Calculated properties

compound	space group	case	theory	result
Cl4HgK2	C2/m, #12	(001) surface, 6.9 Å thick layer	SCAN+rVV10	calculated smallest direct gap 3.564 eV
AgAu2Pd3Sn8	Pm, #6	-	DFT (r2SCAN)	mean distance from Pd to its 8 nearest neighbours 2.791 Å; mean distance from Ag to its 8 nearest neighbours 2.864 Å